First-principles data

crystal & symmetry & case & method & remark & result \\
\hline
alpha-Al2O3 & R-3c & P on Al's site, charge -1, C3 symmetry, atom: the defect's P, with 3 O as neighbours & r2SCAN & - & largest wavenumber from the one-atom partial Hessian (rest of the lattice frozen) 330 cm^-1; Einstein wavenumber along the intermediate principal axis (all other atoms fixed) 330 cm^-1; Einstein wavenumber along the softest principal axis (all other atoms fixed) 284 cm^-1 \\
reaction Al(dmap)Cl* → Al(dmap)* + Cl* on Al-terminated Ni2Al3(10-11) & - & dmap: 1-dimethylamino-2-propoxide & RPBE//rev-vdW-DF2 & an earlier saddle may be higher & intrinsic activation energy of the surface step, from the adsorbed reactant 0.45 eV \\
Lu7Pd2Te2 & Imm2 & r2SCAN structure, axes a < c < b & r²SCAN+SOC & - & specific Sharvin conductance, (001) plane 0.128 ×10¹⁵ S/m²; specific Sharvin conductance, (100) plane 0.455 ×10¹⁵ S/m²; specific Sharvin conductance, (010) plane 0.102 ×10¹⁵ S/m²; specific Sharvin conductance, (110) plane 0.441 ×10¹⁵ S/m²; specific Sharvin conductance, (101) plane 0.423 ×10¹⁵ S/m²; specific Sharvin conductance, (011) plane 0.125 ×10¹⁵ S/m² \\
surface reaction Si$_2$Cl$_6$* → SiCl$_2$SiCl$_3$* + Cl* over IrSi(011), Si-terminated, axes b < a < c, with a preadsorbed F density of 5.1 per nm² & - & lateral cell area: 1.57 nm² & harmonic transition-state theory on RPBE//rev-vdW-DF2 & the saddle has no imaginary mode on a rigid slab; may be too fast, as any rise to the separated fragments isn't counted; the reactant is unbound in this method, so this means little & decadic logarithm of the forward rate coefficient in s⁻¹ at 200 °C -13.6; decadic logarithm of the forward rate coefficient in s⁻¹ at 300 °C -9.2; decadic logarithm of the forward rate coefficient in s⁻¹ at 400 °C -6.1 \\
polar orthorhombic hafnium(IV) oxide & Pca2$_1$ & substitutional Ta on the Hf site adjacent to substitutional Sc on the Hf site, charge +1, spin 1/2, about C1 symmetry, nucleus: Ta with 7 O at 1.89 to 2.21 Å, part of the defect, 3.48 Å from the atom with the most spin & PBEsol on HSE06 geometries & transition-metal guests' couplings missed their lab check; the electron may be partly the host's own; the isotropic part lacks core polarization & anisotropic hf constant b(¹⁸¹Ta) (defined by A∥ = a + 2b) 0.13 MHz \\
V_Si-3H complex near the HfSiO$_4$/Si(001) interface & - & top interface HfSiO$_4$/Si(001), no. 1, 3.1 Å on the Si side & TASK & one site in one model; shallow levels aren't counted & stable charge state at the Si VBM 1 e; thermodynamically stable charge state for E$_F$ at the Si CBM -1 e \\
interstitial hydrogen near the interfaces of SiO$_2$ with the two polar faces of 4H-SiC (model 3) & - & 2.3 Å into the 4H-SiC from interface 2, the C face, (000-1), of 4H-SiC against SiO2, bonded to 1 C at charge +1, bonded to 3 Si at charge -1 & HSE06 & one site in one model & total spin moment in charge state 0 1 Bohr magnetons; minimum bond length at the H atom (H–C bond), charge state 0 1.087 Å; IAO partial charge on H (charge state 0) 0.15 e; Hirshfeld spin population of the most spin-polarized atom, Si, charge state 0 0.47 Bohr magnetons \\
gaseous AsF4 & - & name: arsenic tetrafluoride & binary-encounter-Bethe (BEB) theory on G0W0 levels//ωB97X-D3(BJ) & this method missed its lab check & peak electron-impact TICS 7.52 Å² \\
amorphous Ga-Zn oxide (Ga:Zn = 1:1) & - & O atom (neighbours Ga at 1.83 Å (which has 4 O), Ga at 1.87 Å (4 O), Zn at 2.07 Å (4 O)), defect-free, quenched sample 6, 1 eV broadening, energy scale calibrated to ZnO's measured peak & LAK with a full core hole on r²SCAN geometries & such values missed their lab check; a learned potential made the glass & O K-edge absorption threshold (taken at a cross-section of 0.25 Mb) 532.66 eV; O K-edge XAS intensity-weighted average energy (IWAE, 528–548 eV) 538.36 eV; photon energy at the only peak of the oxygen K-edge X-ray absorption spectrum 535.1 eV \\
Mo (molybdenum) & Im$\bar{3}$m & Si_Mo + N_i defect complex, periodic simulation cell of 108 sites & RPBE on rescaled r²SCAN geometries & not checked against measurements; the interaction reaches far, so further shells and periodic images may matter; only an order of magnitude, with no vibrational entropy & log₁₀ K$_{pair}$ at 100 °C (dilute-limit equilibrium ratio of pair concentration to the product of isolated-solute concentrations, all per host atom) 8.4; log₁₀ K$_{pair}$ at 400 °C (dilute-limit equilibrium ratio of pair concentration to the product of isolated-solute concentrations, all per host atom) 4.8 \\
the gas-phase ion-pair formation e⁻ + B(NH2)(NHtBu)2 → B(NH2)(NHtBu)⁺ + NHtBu⁻ + e⁻ & - & - & PBE0-D3(BJ)//ωB97X-D3(BJ) & not checked against measurements & 0 K thermochemical threshold energy 9.48 eV \\
a-GaZnO (Ga:Zn = 5:1) & - & O atom (bonded to 3 Ga; 3.94 Å from the defect) at an O vacancy holding two H (charge 0; as two H on metals; the missing O was bonded to 3 Ga; nearest metals Ga at 1.7 Å, Ga at 1.9 Å, Ga at 2.0 Å, Ga at 3.2 Å and Zn at 3.2 Å) & HSE06 on r²SCAN geometries & such values missed their lab check; a learned potential made the glass; includes a lasting rearrangement of the glass & electric quadrupole coupling constant C_Q of the O-17 nucleus 4.91 MHz \\